First-principles data

r2SCAN run on Y3Mg2TiS8 in R-3m, rhombohedral finished: mean vibrational wavenumber of the Y sublattice = 148 cm-1, mean vibrational wavenumber of the Mg sublattice = 237 cm-1, mean vibrational wavenumber of the Ti sublattice = 187 cm-1, mean vibrational wavenumber of the S sublattice = 233 cm-1
r²SCAN and HSE06 run on europium(II) thiocyanate in C2/c, monoclinic finished: static dielectric constant κ = 6.5
r2SCAN run on Ge4Se3S in P-1, triclinic finished: explicit (electron-phonon) part of the temperature derivative of the energy gap at 300 K = -0.21 meV/K, electron-phonon zero-point renormalization of the band gap (fixed lattice) = -51 meV, phonon-induced band gap shift at 300 K (fixed lattice, including zero-point motion) = -90 meV
r2SCAN run on Th(HSO4)2(SO4) in P-1, triclinic finished: specific heat at constant volume at 298 K = 0.507 J g⁻¹ K⁻¹